Co [#194], [10-11] tensile deformation with full transverse and shear relaxation
functional: RPBE
remark: the same calculation in PBEsol missed its lab check
ideal tensile strength (ITS, first local maximum in true stress): 12.8 GPa

N1 Ti1 [#225], ordered alloy with sulfur at a site fraction x = 1/8 on the nitrogen sublattice, neutral Ti8N7S cell of symmetry Fm-3m, in tension along [100], other stresses relaxed
functional: RPBE
remark: not checked against measurements; earlier instabilities weren't tested; the pure host has one before its peak
ideal tensile strength (ITS, first local maximum in true stress): 24.4 GPa
ε_eng at peak tensile stress: 15 %
relative change in theoretical tensile strength σth vs. the pure host: -7.8 %

In1 P1 [#216], ordered alloy with yttrium at a site fraction x = 1/8 on the indium sublattice, cell formula In7YP8, SG F-43m, charge 0, tensile axis [111], other σij = 0
functional: GGA-PBEsol
remark: not checked against measurements; earlier instabilities weren't tested
ideal tensile strength (ITS, first local maximum in true stress): 10.7 GPa
ε_eng at peak tensile stress: 16 %
relative change in theoretical tensile strength σth vs. the pure host: -14.8 %

O1 Zn1 [#186], B4 phase, fixed isotropic pressure 8 GPa, tensile axis [0001], all other stresses relaxed, hydrostatic state as the reference for stress and strain
functional: GGA-PBEsol
remark: not checked against measurements
ideal tensile strength (ITS, first local maximum in true stress): 41.5 GPa
ε_eng at peak tensile stress: 22.5 %

Ge [#227], ordered alloy with arsenic at a site fraction x = 1/16 on the germanium sublattice, cell formula Ge15As, SG F-43m, charge 0, tensile axis [111], other σij = 0
functional: RPBE
remark: not checked against measurements; earlier instabilities weren't tested
ideal tensile strength (ITS, first local maximum in true stress): 9.45 GPa
ε_eng at peak tensile stress: 17.5 %
relative change in theoretical tensile strength σth vs. the pure host: -13.3 %